Formula; Case; Method; Remark; Result
amorphous In-Ga-Zn-O (In:Ga:Zn = 1:3:2); O atom (neighbours Ga at 1.87 Å (which has 4 O), Zn at 2.02 Å (5 O), Zn at 2.04 Å (4 O)), quenched sample no. 7, free of defects, convolved with a 1 eV broadening function, energies calibrated on the observed peak of ZnO; LAK with a full core hole on r2SCAN geometries; "such values missed their lab check; a learned potential made the glass"; "energy of the 5th of 6 peaks in the oxygen K-edge X-ray absorption spectrum 544.3 eV; energy of the 6th of 6 peaks in the oxygen K-edge X-ray absorption spectrum 547.0 eV"
amorphous In-Ga-O with In:Ga = 2:1; O atom (neighbours Ga at 1.91 Å (which has 4 O), In at 2.11 Å (5 O), In at 2.17 Å (6 O), Ga at 2.19 Å (5 O)), quenched sample no. 1, free of defects, convolved with a 1 eV broadening function, energies calibrated on the observed peak of ZnO; r2SCAN with half a core hole; "such values missed their lab check; a learned potential made the glass"; energy of the 5th of 5 peaks in the oxygen K-edge X-ray absorption spectrum 545.0 eV